Calculated properties

When CoSi [No. 62] is calculated with TPSS, the density of states within about 0.2 eV of the Fermi level is 0.529 states/eV per atom.

When HgTa5 [No. 123] (on the lattice of Zr5Hg) is calculated with TPSS, the density of states within about 0.2 eV of the Fermi level is 1.099 states/eV per atom.

When tetragonal Ni3Ta (-2.4% biaxial strain in the (100) plane) is calculated with r²SCAN, the density of states within about 0.2 eV of the Fermi level is 0.369 states/eV per atom, the mean Fermi velocity is 4.512 10⁵ m/s, the energy relative to the unstrained cell is 14.11 meV/atom and the mean in-plane stress, positive in tension is -8.130 GPa.

When NbZrSi2As2 [No. 99] is calculated with MS1, the density of states within about 0.2 eV of the Fermi level is 0.254 states/eV per atom.

When InZnMg [No. 189] is calculated with WC, the density of states within about 0.2 eV of the Fermi level is 0.321 states/eV per atom.

We ran r²SCAN on Sc2O2Te [No. 164] and found that its density of states within about 0.2 eV of the Fermi level is 0.057 states/eV per atom.

We ran optB88-vdW on L12 Pt3In [Pm-3m] (+2.25% uniaxial strain along [111]) and found that its density of states within about 0.2 eV of the Fermi level is 0.817 states/eV per atom, its mean Fermi velocity is 3.709 10⁵ m/s, its energy relative to the unstrained cell is 5.293 meV/atom and its uniaxial stress, positive in tension is 4.410 GPa.

When TaZr3C [No. 221] is calculated with HSE06, the density of states within about 0.2 eV of the Fermi level is 0.822 states/eV per atom, the shear modulus (Hill average) is 88.29 GPa, the Young's modulus (Hill average) is 223.1 GPa, the elastic constant C11 is 271.9 GPa, the elastic constant C12 is 100.1 GPa and the elastic constant C44 is 89.90 GPa.

We ran LAK on HfY3O [No. 221] and found that its density of states within about 0.2 eV of the Fermi level is 1.334 states/eV per atom.

When Rh3Ru [No. 194] is calculated with MVS, the density of states within about 0.2 eV of the Fermi level is 1.445 states/eV per atom.

When Al2CuNiRu [No. 107] is calculated with AM05, the density of states within about 0.2 eV of the Fermi level is 0.441 states/eV per atom.

We ran PBEsol on MgSrBa [No. 216] (on the lattice of BaSrIn) and found that its density of states within about 0.2 eV of the Fermi level is 1.539 states/eV per atom, its mean Fermi velocity is 2.796 10⁵ m/s, its Drude plasma energy (mean over directions) is 2.675 eV and its resistivity times mean free path, ρλ (mean over directions) is 19.81 10⁻¹⁶ Ω m².

We ran HSE06 on Al2CoY [No. 63] (+0.5% uniaxial strain along [100]) and found that its density of states within about 0.2 eV of the Fermi level is 0.516 states/eV per atom, its energy relative to the unstrained cell is 0.193 meV/atom and its uniaxial stress, positive in tension is 0.619 GPa.

When Zn2AuMgSe4 [No. 121] (+2.4% biaxial strain in the (001) plane, other dimensions held) is calculated with r²SCAN, the density of states within about 0.2 eV of the Fermi level is 0.667 states/eV per atom, the energy relative to the unstrained cell is 10.01 meV/atom and the mean in-plane stress, positive in tension is 2.564 GPa.

When AuPt2Ti3 [No. 123] is calculated with revTPSS, the density of states within about 0.2 eV of the Fermi level is 1.211 states/eV per atom.

When AlNbTi [No. 194] is calculated with r²SCAN, the density of states within about 0.2 eV of the Fermi level is 0.422 states/eV per atom.

We ran PBEsol on SnTaBa2O6 [No. 123] (-0.75% uniaxial strain along [110]) and found that its density of states within about 0.2 eV of the Fermi level is 0.109 states/eV per atom, its energy relative to the unstrained cell is 0.528 meV/atom and its uniaxial stress, positive in tension is -1.571 GPa.

We ran HSE06 on Ti4Sc2C3 [No. 12] and found that its density of states within about 0.2 eV of the Fermi level is 0.483 states/eV per atom, its shear modulus (Hill average) is 74.95 GPa, its Young's modulus (Hill average) is 185.4 GPa, its Poisson's ratio (Hill average) is 0.237, its longitudinal speed of sound in a polycrystal is 7.297 km/s and its transverse speed of sound in a polycrystal is 4.285 km/s.

When HfSeTe [P3m1] (+3.6% uniaxial strain along [11-20], other dimensions held) is calculated with rVV10, the density of states within about 0.2 eV of the Fermi level is 0.223 states/eV per atom, the energy relative to the unstrained cell is 8.694 meV/atom and the uniaxial stress, positive in tension is 2.774 GPa.

We ran LDA on GaRhRuZr [No. 216] (+3.38% shear strain between [110] and [001]) and found that its density of states within about 0.2 eV of the Fermi level is 0.100 states/eV per atom, its energy relative to the unstrained cell is 5.176 meV/atom and its shear stress is 3.307 GPa.

We ran r2SCAN+D4 on AlBNP [No. 25] (-3% biaxial strain in the (010) plane, other dimensions held) and found that its density of states within about 0.2 eV of the Fermi level is 0.138 states/eV per atom, its energy relative to the unstrained cell is 24.96 meV/atom and its mean in-plane stress, positive in tension is -12.41 GPa.

We ran LDA on KO8 [No. 22] and found that its density of states within about 0.2 eV of the Fermi level is 0.297 states/eV per atom.

When InCuPd4 [No. 156] is calculated with PBEsol, the density of states within about 0.2 eV of the Fermi level is 1.314 states/eV per atom, the spin polarisation near the Fermi level is -10.39 %, the shear modulus (Hill average) is 37.32 GPa, the Young's modulus (Hill average) is 103.8 GPa, the elastic constant C11 is 188.9 GPa and the elastic constant C12 is 138.4 GPa.

When ZnIn2Hf [No. 119] is calculated with PBEsol, the density of states within about 0.2 eV of the Fermi level is 0.643 states/eV per atom, the mean Fermi velocity is 4.963 10⁵ m/s, the shear modulus (Hill average) is 44.80 GPa, the Young's modulus (Hill average) is 115.7 GPa, the elastic constant C11 is 135.9 GPa and the elastic constant C12 is 96.89 GPa.